Calculated properties

monoclinic Ag4Zn (space group #12) by GGA-PBEsol (remark: without LO-TO splitting) → ω_max(Γ) 171 cm^-1
monoclinic ordered Mg0.2Cd0.8Se (space group #8) by GGA-PBEsol (remark: without LO-TO splitting) → ω_max(Γ) 280 cm^-1
tetragonal Hf2TaNi (space group #123) by GGA-PBEsol (remark: without LO-TO splitting) → ω_max(Γ) 179 cm^-1
cubic LaYCu2 (space group #225) by GGA-PBEsol (remark: without LO-TO splitting) → ω_max(Γ) 131 cm^-1
tetragonal MnFe2CoNi2 (space group #123) by MACE-MPA-0 (machine-learned potential) (remark: without LO-TO splitting) → ω_max(Γ) 221 cm^-1
Ca2AgIn (space group Pmma) by SevenNet-0 (machine-learned potential) (remark: without LO-TO splitting) → ω_max(Γ) 149 cm^-1
AuInTe2 (space group I-42m) by GGA-PBEsol (remark: without LO-TO splitting) → ω_max(Γ) 193 cm^-1
orthorhombic Ti6Co5Cu (space group #71) by r²SCAN (remark: without LO-TO splitting) → ω_max(Γ) 314 cm^-1